DFT results

compound, case, method, remark, harmonic vibrational frequency (intensity-weighted average) [cm⁻¹]
"hydroxylated α-cristobalite SiO₂(101) (single silanols, 4.9 OH/nm²)", "band of the O-H stretch of weakly hydrogen-bonded OH bonded to Si (the highest in wavenumber of 3 such; 2 modes per cell) at the reacting site after the step Hf-O-H* + ZrCl4 → Hf-O-ZrCl3* + HCl (earlier: HfCl4 binds at O-H and loses Cl as HCl, then H2O replaces the grafted group's Cl with OH, releasing HCl (three times)), 1.6 nm² cell", rev-vdW-DF2, such values missed their lab check in r2SCAN+rVV10; the product may have lower forms, 3615